Computed values

Compound; Space group; Theory; Result
Mg8RhSn2; Immm; r2SCAN; calculated energy band gap 0.00 eV
La2CoGaSb; P4/mmm; r2SCAN+rVV10; "magnitude of the Co quadrupole coupling constant 152 MHz; highest Co NQR frequency 32.5 MHz; principal EFG component V_zz at the Ga site -26.1 ×10²¹ V/m²; η of the EFG at Ga 0.00; magnitude of the Ga quadrupole coupling constant 108 MHz; highest Ga NQR frequency 54.0 MHz"
K3La3TiS8; R-3m; r2SCAN+rVV10; "effective hole mass parallel to the ab plane 1.0 mₑ; hole effective mass along the c axis 7.8 mₑ"
Sc4PtAgAu2; R-3m; r2SCAN; (ρλ)_max (worst transport axis) 13.9 ×10⁻¹⁶ Ω m²
Y5AsTe4; I4/mmm; r2SCAN+rVV10; calculated energy band gap 0.00 eV
Ca2RhZn2; Immm; r2SCAN; "interband imaginary permittivity ε″ at 0.5 eV 47; interband imaginary permittivity ε″ at 0.75 eV 32; interband imaginary permittivity ε″ at 1 eV 25; interband imaginary permittivity ε″ at 1.25 eV 21; interband imaginary permittivity ε″ at 1.5 eV 14; interband imaginary permittivity ε″ at 2 eV 14"
BaAuIn; P-6m2; r2SCAN; "CIELAB lightness L* 80; CIE 1976 a* coordinate -5; b* 10; C* (CIELAB color) 11"
SrSbO2Br; Cmcm; r2SCAN; valence-band separation E_v1 − E_v2 1.05 eV